Simulation summary

Q: What does LAK ΔSCF on r²SCAN geometries give for an In atom (with a share of the trapped electrons; neighbours O at 2.15, 2.17, 2.51 and 2.52 Å; nearest metal In at 3.09 Å; 1.71 Å from the defect) at an O vacancy (charge 0; the missing O was bonded to 3 In; nearest metals In at 1.7 Å, In at 2.1 Å, In at 2.3 Å, In at 3.3 Å and In at 4.0 Å) in amorphous In2O3 (remark: not checked against measurements; a learned potential made the glass; the structure isn't a minimum in HSE06; it may ionize in a larger cell)?
A: The In 3d core-level binding energy shift relative to the In average in the defect-free film is -0.35 eV.

Q: What does HSE06 ΔSCF on r²SCAN geometries give for an In atom (with a share of the trapped electrons; neighbours O at 2.11, 2.11, 2.35 and 2.43 Å; nearest metal Ga at 2.74 Å; 2.82 Å from the defect) at interstitial H (charge -1; as a hydroxyl; nearest metals In at 2.5 Å, In at 2.7 Å, Zn at 2.7 Å, In at 2.8 Å and Ga at 3.0 Å) in amorphous 2:1:1 indium-gallium-zinc oxide (remark: not checked against measurements; a learned potential made the glass; metals trap two of the electrons, and in HSE06 such forms are almost never as stable as charge +1; includes a lasting rearrangement of the glass; without the cell's charged background, about 0.2 eV higher per unit of positive charge)?
A: The In 3d core-level binding energy shift relative to the In average in the defect-free film is 0.00 eV.